First-principles data

crystal & functional & surface formation energy [J/m^2] & potential for clearing [eV] & surface stress (mean) [N/m] & distance to the nearest phase transition [eV] \\
\hline
Sn in the Si(001) surface at a strain of +4% and Br chemical potential Δμ = −0.7 eV & r²SCAN & 0.991 & -1.12 & 0.125 & 0.37 \\